SrNa$_4$CS (#187)
functional: GGA-PBEsol
formation energy per atom: 0.11 eV atom⁻¹

Co$_2$PtSc (#123), moments aligned in the same direction
functional: LDA
magnetic moment: 0.60 μB per atom